DFT results

CH$_{3}$F on Ir(111) bearing a (2×2) quarter layer of O at fcc sites, coverage 0.98 per nm², intact by r2SCAN+rVV10 -> shortest bond from adsorbate F to surface Ir 2.43 Å, largest change in C-F bond length on adsorption 0.034 Å, largest change in C-H bond length on adsorption -0.003 Å